Computed values

Sn2AsPS6 in R3; CAM-B3LYP (remark: doubtful: it includes the strain energy of another functional's geometry); formation energy referenced to the R-3 phases of SnPS3 and SnAsS3 0.408 meV atom⁻¹